First-principles data

With RPBE//r2SCAN+rVV10, we obtain for amorphous HfO2 with 6.7 OH per nm², after replacing 3.3 OH per nm² by F (1.20 nm² cell) (remark: a rebuilt layer, which a real surface needn't reach; one patch of a glass that a learned potential made) a vacuum-level shift ΔE_vac from the unmodified surface, with the slab-interior potential as reference of 1.11 eV.
With RPBE//r2SCAN+rVV10, we obtain for Si0.5Ge0.5(100), with OH on each dimer's Si and H on its Ge, on alternate sides of the row, after replacing 3.3 OH per nm² by Cl (simulation cell with a 1.23 nm² cross-section parallel to the surface) (remark: one random arrangement of the alloy; r2SCAN+rVV10 missed its lab check on level shifts) a vacuum-level shift ΔE_vac from the unmodified surface, with the slab-interior potential as reference of 0.95 eV.
With RPBE//r2SCAN+rVV10, we obtain for Si(111)(2×2) + 11.7 H/nm², adsorbed on the bare adatom–rest-atom surface (simulation cell with a 1.53 nm² cross-section parallel to the surface) (remark: a rebuilt layer, which a real surface needn't reach; r2SCAN+rVV10 missed its lab check on level shifts) a vacuum-level shift ΔE_vac from the unmodified surface, with the slab-interior potential as reference of -0.17 eV.
Calculations on initially bare (-111)-oriented monoclinic ZrO2 with 10.5 × 10¹⁴ S atoms/cm² incorporated in place of O (simulation cell with a 1.33 nm² cross-section parallel to the surface) with RPBE//r2SCAN+rVV10 (remark: a rebuilt layer, which a real surface needn't reach) yield a vacuum-level shift ΔE_vac from the unmodified surface, with the slab-interior potential as reference of 1.24 eV.
With r2SCAN+rVV10, we obtain for the restructured bare (010) surface of β-Ga2O3 following adsorption of 10.2 molecules of HBr per square nanometer (simulation cell with a 1.37 nm² cross-section parallel to the surface) (remark: a rebuilt layer, which a real surface needn't reach) a vacuum-level shift ΔE_vac from the unmodified surface, with the slab-interior potential as reference of 0.21 eV.
Calculations on the initially bare bixbyite In2O3(111) surface at hydrogen coverage of 6.8 atoms nm⁻² (simulation cell with a 1.78 nm² cross-section parallel to the surface) with RPBE//r2SCAN+rVV10 (remark: a rebuilt layer, which a real surface needn't reach; electrons probably enter the slab's conduction band, so it's sensitive to the cell and method) yield a vacuum-level shift ΔE_vac from the unmodified surface, with the slab-interior potential as reference of -0.88 eV.
With r2SCAN+rVV10, we obtain for a rearranged form of amorphous Si3N4 with F and NH, after replacing 2.6 N per nm² by 3 F each (simulation cell with a 1.16 nm² cross-section parallel to the surface) (remark: a rebuilt layer, which a real surface needn't reach; one patch of a glass that a learned potential made) a vacuum-level shift ΔE_vac from the unmodified surface, with the slab-interior potential as reference of 0.42 eV.
With rev-vdW-DF2//r2SCAN+rVV10, we obtain for Ge(100)-p(2×2) + 6.3 HCl/nm², adsorbed on the bare buckled-dimer surface (simulation cell with a 1.28 nm² cross-section parallel to the surface) (remark: a rebuilt layer, which a real surface needn't reach; r2SCAN+rVV10 missed its lab check on level shifts) a vacuum-level shift ΔE_vac from the unmodified surface, with the slab-interior potential as reference of 1.06 eV.
Calculations on OH-terminated a-Ta2O5 with 4.7 HF/nm² adsorbed (rearranged structure) (simulation cell with a 1.27 nm² cross-section parallel to the surface) with RPBE//r2SCAN+rVV10 (remark: a rebuilt layer, which a real surface needn't reach; one patch of a glass that a learned potential made) yield a vacuum-level shift ΔE_vac from the unmodified surface, with the slab-interior potential as reference of 0.86 eV.
Calculations on bare InP(110) following hydrogen adsorption, 4.1 × 10¹⁴ cm⁻² H added (simulation cell with a 1.47 nm² cross-section parallel to the surface) with HSE06//r2SCAN+rVV10 (remark: r2SCAN+rVV10 missed its lab check on level shifts) yield a vacuum-level shift ΔE_vac from the unmodified surface, with the slab-interior potential as reference of -0.11 eV.
Calculations on the AlN (0001) face bearing NH3 on one in four first-layer Al atoms and NH2 on all the others, once it has adsorbed 4.0 HF/nm² (simulation cell with a 1.00 nm² cross-section parallel to the surface) with r2SCAN+rVV10 (remark: the polar slab has an unscreened field) yield a vacuum-level shift ΔE_vac from the unmodified surface, with the slab-interior potential as reference of 0.59 eV.
Calculations on OH-terminated 4H-SiC(0001) (one OH per surface Si) with 3.1 OH/nm² replaced by F (simulation cell with a 0.98 nm² cross-section parallel to the surface) with r2SCAN+rVV10 (remark: on the hexagonally stacked one of this polytype's two terraces; the starting surface has a lower form; this method missed its lab check on level shifts) yield a vacuum-level shift ΔE_vac from the unmodified surface, with the slab-interior potential as reference of 0.49 eV.
Calculations on initially bare amorphous InGaZnO4, after adsorbing 0.9 HF per nm² (1.16 nm² cell) with HSE06//r2SCAN+rVV10 (remark: one patch of a glass that a learned potential made) yield a vacuum-level shift ΔE_vac from the unmodified surface, with the slab-interior potential as reference of -0.63 eV.
With rev-vdW-DF2//r2SCAN+rVV10, we obtain for initially bare wurtzite ZnO(10-10) with 3.0 O per 100 Å² each replaced by 2 F (simulation cell with a 1.34 nm² cross-section parallel to the surface) a vacuum-level shift ΔE_vac from the unmodified surface, with the slab-interior potential as reference of 0.87 eV.
Calculations on the (101) surface of anatase TiO2, initially clean, following adsorption of 7.8 HBr nm⁻² (simulation cell with a 1.16 nm² cross-section parallel to the surface) with RPBE//r2SCAN+rVV10 (remark: a rebuilt layer, which a real surface needn't reach) yield a vacuum-level shift ΔE_vac from the unmodified surface, with the slab-interior potential as reference of 0.97 eV.
With r2SCAN+rVV10, we obtain for initially bare α-Al2O3(0001), after replacing 5.1 O per nm² by 2 F each (1.37 nm² cell) a vacuum-level shift ΔE_vac from the unmodified surface, with the slab-interior potential as reference of 1.72 eV.
Calculations on Cl-substituted hydroxylated MgO(111) (13.1 bridging OH/nm² before substitution, 3.3 OH/nm² replaced) (simulation cell with a 0.92 nm² cross-section parallel to the surface) with rev-vdW-DF2//r2SCAN+rVV10 yield a vacuum-level shift ΔE_vac from the unmodified surface, with the slab-interior potential as reference of 2.21 eV.
With r2SCAN+rVV10, we obtain for the (0001) face of α-quartz (SiO2), originally adsorbate-free and capped by Si-O-Si bridges, with 1.4 × 10¹⁴ O atoms/cm² each replaced by 2 F (simulation cell with a 1.44 nm² cross-section parallel to the surface) a vacuum-level shift ΔE_vac from the unmodified surface, with the slab-interior potential as reference of 0.14 eV.
Calculations on initially bare diamond(100), with symmetric dimers (2×1), after adsorbing 7.9 F per nm² (1.01 nm² cell) with HSE06//r2SCAN+rVV10 (remark: r2SCAN+rVV10 missed its lab check on level shifts; r2SCAN+rVV10's magnetism here may be an artefact) yield a vacuum-level shift ΔE_vac from the unmodified surface, with the slab-interior potential as reference of 1.08 eV.
With HSE06//r2SCAN+rVV10, we obtain for surface-hydroxylated bixbyite Y2O3(111) (3.1 × 10¹⁴ bridging OH/cm²) after HF uptake of 0.5 × 10¹⁴ cm⁻² (simulation cell with a 1.94 nm² cross-section parallel to the surface) a vacuum-level shift ΔE_vac from the unmodified surface, with the slab-interior potential as reference of 0.07 eV.
With HSE06//r2SCAN+rVV10, we obtain for initially bare GaN(10-10), after adsorbing 3.0 HCl per nm² (0.99 nm² cell) a vacuum-level shift ΔE_vac from the unmodified surface, with the slab-interior potential as reference of 1.22 eV.
Calculations on the rearranged hydroxylated (OH-terminated) hexagonal La2O3(0001) surface at an adsorbed HCl coverage of 6.7 nm⁻² (simulation cell with a 1.20 nm² cross-section parallel to the surface) with RPBE//r2SCAN+rVV10 (remark: a rebuilt layer, which a real surface needn't reach) yield a vacuum-level shift ΔE_vac from the unmodified surface, with the slab-interior potential as reference of 1.65 eV.